Simulation summary

## α-gallium mononitride, Ca-Ca pair (Ca(Ga)–Ca(Ga)), charge -1, spin 1/2, about Cs symmetry, nucleus: Ga with 4 N at 1.93 to 1.95 Å, 4.66 Å from the atom with the most spin, mean of 2 alike
HSE06 results
remark: the isotropic part lacks core polarization
principal ⁶⁹Ga hyperfine value (smallest in size): 1.62 MHz
principal ⁶⁹Ga hyperfine value (middle in size): -4.46 MHz
principal ⁶⁹Ga hyperfine value (largest in size): -4.61 MHz